Calculated properties

LAK gives Ag7PdAl in #44 (remark: doubtful: it includes the strain energy of another functional's geometry) a ΔE_mix vs. I4/mmm Pd8Al and I4/mmm Ag8Al of -22.91 meV per atom.